Simulation summary

formula	space group	theory	result
LaMg2Bi3	#26	r2SCAN+rVV10	solar absorptance αs (opaque) 48 %; VLT (10 nm film) 24 %; hyperbolic bandwidth 0.00 eV; absorptive part ε2 of the interband dielectric function averaged from 800 to 2500 nm 25
YGaPo2	#166	r2SCAN+rVV10 shifted to the HSE06 gap	ordinary-ray index of refraction at a wavelength of 589 nm 4.84; index of refraction along c at a wavelength of 589 nm 4.82
Cu6OF11	#1	HSE06 hybrid DFT	calculated band gap 1.9 eV
Ca2NiIr4P3	#115	r2SCAN meta-GGA	shear modulus of elasticity 60.2 GPa; modulus of elasticity in tension 163 GPa; Poisson's ratio (μ) 0.35; crystal density 10.4 g cm⁻³; bulk modulus B 183 GPa; universal elastic anisotropy index 0.64
Ag2BrClF	#12	r2SCAN+rVV10	Ag 4d partial density of states at the Fermi level per eV per Ag atom 0.41; Br 4p partial density of states at the Fermi level per eV per Br atom 0.46; Cl 3p partial density of states at the Fermi level per eV per Cl atom 0.36; F 2p partial density of states at the Fermi level per eV per F atom 0.16
C13H18Cl2FeN4O	#1	r2SCAN+rVV10	E(VB) − E(VB−1) in the spin channel of the valence-band maximum 2.66 eV; magnitude of the VBM offset between spin channels 1.26 eV
NiRh2Ir	#99	r2SCAN meta-GGA	real part of the dielectric constant at a wavelength of 633 nm -32; imaginary part of the dielectric function at 633 nm 32
Pb2CdPuO6	C2/m	r2SCAN+U	calculated minimum direct energy gap 1.63 eV; calculated Eg (with SOC) 1.51 eV
Sr2Pt4Zn3Si	#115	r2SCAN meta-GGA	400–700 nm absorption cross section per volume of a sphere in water in the small-particle limit 23 μm²/μm³; 700–1350 nm absorption cross section per volume of a sphere in water in the small-particle limit 4.9 μm²/μm³
Hf3Pd12Zn	#123	r2SCAN meta-GGA	average QTAIM charge of Hf 1.85 e; average QTAIM charge of Pd -0.50 e; average QTAIM charge of Zn 0.52 e
PdAsSe4	#10	r2SCAN+rVV10	Pd 4d partial density of states at the Fermi level per eV per Pd atom 0.37; As 4s partial density of states at the Fermi level per eV per As atom 0.27; As 4p partial density of states at the Fermi level per eV per As atom 0.043; Se 4p partial density of states at the Fermi level per eV per Se atom 0.45
VMn3Ga2C2	P3m1	r2SCAN meta-GGA	log-log slope of magnetic moment versus volume 0.71; bulk modulus B 160 GPa
La2Pd2SbP	#187	r2SCAN meta-GGA	real part of the dielectric constant at a wavelength of 633 nm 5.5; imaginary part of the dielectric function at 633 nm 18
La6BiSb3As2	#12	r2SCAN+rVV10	DOS at the Fermi level (SOC included) 0.10 per eV per atom
La2IrPdAu	#129	r2SCAN meta-GGA	La 5d partial density of states at the Fermi level per eV per La atom 0.40; La 4f partial density of states at the Fermi level per eV per La atom 0.046; Ir 5d partial density of states at the Fermi level per eV per Ir atom 0.11; Pd 4d partial density of states at the Fermi level per eV per Pd atom 0.096; Au 5d partial density of states at the Fermi level per eV per Au atom 0.025
NaLiTiS3	#11	r2SCAN meta-GGA	Ti–S nearest-neighbor distance 2.24 Å; Li–S nearest-neighbor distance 2.48 Å; Na–S nearest-neighbor distance 2.75 Å
YNi3CuAl	#10	r2SCAN meta-GGA	K0 141 GPa
PbEuCu2F8	#97	r2SCAN meta-GGA	site-resolved magnetic moment (Eu) 6.32 μ_B; site-resolved magnetic moment (Cu) -0.59 μ_B; site-resolved magnetic moment (F) -0.04 μ_B
Ra3CaPb2O6	#164	r2SCAN shifted to the HSE06 gap	long-wavelength refractive index 2.12; high-frequency dielectric constant ε∞ 4.48; 589 nm refractive index 2.21; zero-frequency electronic birefringence Δn(0) 0.012; Δn at 589 nm 0.008; reciprocal dispersive power 15
TaMnP	#11	r2SCAN meta-GGA	formation energy per atom -0.8 eV/atom
La6ZnSn2	#189	r2SCAN meta-GGA	shear modulus of elasticity 22.8 GPa; modulus of elasticity in tension 58.5 GPa; Poisson's ratio (μ) 0.28; crystal density 6.48 g cm⁻³; bulk modulus B 44.8 GPa; universal elastic anisotropy index 0.10
CuAu12Zn3	#123	r2SCAN meta-GGA	nearest-neighbour Au–Au distance 2.83 Å; Cu–Au nearest-neighbor distance 2.83 Å; Au–Zn nearest-neighbor distance 2.84 Å
C14H38N8NiO12	#2	r2SCAN+rVV10	EFG tensor eigenvalue Vzz for Ni 8.82 ×10²¹ V/m²; Ni quadrupolar asymmetry parameter ηQ 0.08; unsigned quadrupole coupling constant (QCC) of Ni 34.6 MHz; highest-frequency Ni NQR line 17.3 MHz
Rb3GdI6	#5	r2SCAN+rVV10	NV (300 K) 2.9e+20 cm^-3; E(VB) − E(VB−1) in the spin channel of the valence-band maximum 0.00 eV; magnitude of the VBM offset between spin channels 0.03 eV
Nb6Mo5Zn	#71	r2SCAN meta-GGA	Nb–Mo nearest-neighbor distance 2.75 Å; Nb–Zn nearest-neighbor distance 2.81 Å
Ba3SrTe2O9	#164	r2SCAN meta-GGA	average volume of barium atoms by Bader partitioning 24.3 Å^3; average volume of strontium atoms by Bader partitioning 14.9 Å^3; average volume of tellurium atoms by Bader partitioning 10.9 Å^3; average volume of oxygen atoms by Bader partitioning 14.6 Å^3
LaMg2Zn	#216	r2SCAN meta-GGA	reflectivity at 450 nm 69 %; reflectivity at 550 nm 63 %; reflectivity at 633 nm 59 %; reflectivity at 650 nm 59 %
In4SnS8	R3m	r2SCAN meta-GGA	S 3p orbital occupancy per atom 4.6; occupied S 3p band centre relative to the VBM -2.00 eV
Y2Pd2In	P4/mbm	r2SCAN meta-GGA	EFG tensor eigenvalue Vzz for Y 3.98 ×10²¹ V/m²; Y quadrupolar asymmetry parameter ηQ 0.15; EFG tensor eigenvalue Vzz for Pd 12.4 ×10²¹ V/m²; Pd quadrupolar asymmetry parameter ηQ 0.30; unsigned quadrupole coupling constant (QCC) of Pd 198 MHz; highest-frequency Pd NQR line 58.2 MHz
allabogdanite (Fe2P)	#62	r2SCAN meta-GGA	elastic tensor component C44 110 GPa; elastic tensor component C55 112 GPa; elastic tensor component C66 104 GPa
PmCuMgSe3	#11	r2SCAN meta-GGA	electron m* (∥ a) 0.31 mₑ; effective mass of electrons along the crystallographic b axis 0.39 mₑ; conduction-band effective mass normal to the (001) plane 1.2 mₑ
Rh2AgSn4	#166	r2SCAN meta-GGA	interband contribution to ε2 at 0.5 eV 60; interband contribution to ε2 at 0.75 eV 41; interband contribution to ε2 at 1 eV 27; interband contribution to ε2 at 1.25 eV 20; interband contribution to ε2 at 1.5 eV 17; interband contribution to ε2 at 2 eV 13